First-principles data

scheelite-type CaZnF₄ / DFT (r2SCAN) / electron eff. mass (ab plane) 0.57 m₀ / effective electron mass in the c direction 0.60 m₀
IrGa3 in Cmcm, 193Ir Mössbauer spectrum / DFT (r2SCAN) / Ir isomer shift δ (vs. Ir metal) -0.12 mm/s
Hf₂W₂C₃ in C2/m, no. 12 / DFT (r2SCAN) / elastic stiffness C44 139 GPa / elastic stiffness C55 65.7 GPa / elastic stiffness C66 201 GPa / elastic stiffness C15 75.5 GPa / elastic stiffness C25 11.1 GPa / elastic stiffness C35 54.8 GPa
BaMgGa in Pnma, no. 62 / DFT (r2SCAN) / principal component of the electric field gradient at the barium site 9.10 ×10²¹ V/m² / Ba quadrupolar asymmetry parameter ηQ 0.56 / magnitude of e²qQ/h at the Ba site 51.9 MHz / highest pure quadrupole resonance frequency of barium 27.3 MHz / principal component of the electric field gradient at the magnesium site -0.36 ×10²¹ V/m² / Mg quadrupolar asymmetry parameter ηQ 0.75
SrGa₂Cl₈ in P2/c, no. 13 / r²SCAN+rVV10 / hull distance 0.0 meV per atom / energy of cohesion 3.52 eV per atom / volumetric mass density 2.82 g/cc
Ti₃Ag₂In₃ in Immm, no. 71 / DFT (r2SCAN) / intraband plasma frequency 2.19 eV / r.m.s. Fermi speed 2.76 ×10⁵ m/s / ρλ 30.5 ×10⁻¹⁶ Ω m² / lowest Drude plasma frequency 1.57 eV / largest principal plasma frequency 2.56 eV / ρ0λ along the best axis 24.3 ×10⁻¹⁶ Ω m²
Sr2NbWO6 in Fm-3m / r²SCAN+U / magnitude of e²qQ/h at the O site 1.21 MHz / highest pure quadrupole resonance frequency of oxygen 0.359 MHz
GdBi3O4Br4 in P4mm / r²SCAN+rVV10 / hull distance 3 meV per atom / energy of cohesion 4.21 eV per atom / volumetric mass density 7.81 g/cc / ΔEf with SOC -1.652 eV per atom
Na₅Mo₂F₁₃ in C2/m, no. 12 / r²SCAN+U / mean atomic volume 12.8 Å³ per atom
Na4IrO5 in P-1 / DFT (r2SCAN) / m*_DOS (electrons) 14 m₀ / effective density of states in the conduction band at room temperature 1.3e+21 per cm³ / energy distance to the next-lowest conduction band with the same spin orientation 0.00 eV / hole effective mass mh* 19 m₀ / hole DOS mass mdh 16 m₀ / Nv at room temperature 1.6e+21 per cm³
Pd₈Au₂Sn in C2/m, no. 12 / DFT (r2SCAN) / ratio of absorption cross-section to particle volume for a small sphere suspended in water at wavelengths of 400 to 700 nm 19 μm²/μm³ / ratio of absorption cross-section to particle volume for a small sphere suspended in water at wavelengths of 700 to 1350 nm 4.2 μm²/μm³
Co₄CuAl₁₂ in C2/m, no. 12 / DFT (r2SCAN) / density of states at the Fermi level 0.24 per eV per atom
Y₅InGa₂ in I4/mcm, no. 140 / DFT (r2SCAN) / d ln M/d ln V 0.74 / inverse volume compressibility 60.2 GPa
CuGaSeS in Cc / DFT (r2SCAN) / electron effective mass perpendicular to the ab plane 0.14 m₀ / conduction-band effective mass along a 0.15 m₀ / effective electron mass in the b direction 0.15 m₀
Ca₃Pt₂ in P3̄m1, no. 164 / DFT (r2SCAN) / reflectivity (450 nm) 37 % / reflectivity (550 nm) 40 % / reflectivity (633 nm) 40 % / reflectivity (650 nm) 45 %
Hf₅Mn₄Al in P4/mmm, no. 123 / DFT (r2SCAN) / mean atomic volume 16.9 Å³ per atom
CaGe(PO₄)₂ in C2/c, no. 15 / r²SCAN+SOC / r²SCAN bandgap including SOC 5.23 eV
Au₈In₂Ge in Immm, no. 71 / DFT (r2SCAN) / formation energy from the elements -0.04 eV per atom
C₁₄H₁₆N₂O₈Zn in P1̄, no. 2 / r²SCAN+rVV10 / elastic stiffness C11 43.5 GPa / elastic stiffness C12 18.8 GPa / elastic stiffness C13 25.4 GPa / elastic stiffness C22 23.8 GPa / elastic stiffness C23 21.3 GPa / elastic stiffness C33 166 GPa
C₁₆H₁₀Cu₃N₇S₃ in P1, no. 1 / r²SCAN+rVV10 / avg. Bader charge (Cu) 0.71 e / avg. Bader charge (C) 0.30 e / avg. Bader charge (N) -1.21 e / avg. Bader charge (H) 0.12 e / avg. Bader charge (S) 0.12 e
Li₃Mg₂NpS₆ in C2/m, no. 12 / r²SCAN shifted to the HSE06 gap / index of refraction at 589 nm for light polarized perpendicular to the ab-plane 2.55 / b-axis refractive index at 589 nm 2.70 / refractive index na at 589 nm 2.71
RhPd₂Pt₅ in Fmmm, no. 69 / DFT (r2SCAN) / ρλ product along the least favorable axis 7.42 ×10⁻¹⁶ Ω m² / spin polarization P of the electric current 12 %
CoIrSb₆ in C2/m, no. 12 / DFT (r2SCAN) / avg. Bader charge (Co) -0.21 e / avg. Bader charge (Ir) -0.88 e / avg. Bader charge (Sb) 0.18 e
manganese thiocyanate in C2/m, no. 12 / r²SCAN+rVV10 / elastic stiffness C44 10.6 GPa / elastic stiffness C55 3.8 GPa / elastic stiffness C66 13.1 GPa / elastic stiffness C15 0.0 GPa / elastic stiffness C25 1.1 GPa / elastic stiffness C35 0.7 GPa